Calculated properties

| Compound | Space group | System | Functional | Strain energy E_s [meV/atom] | σ (uniaxial, tension positive) [GPa] |
|---|---|---|---|---|---|
| rhombohedral yttrium scandium oxide (Y3ScO6) | R-3 | under uniaxial strain of +4.5% in the [0001] direction | DFT-r2SCAN | 11.63 | 6.221 |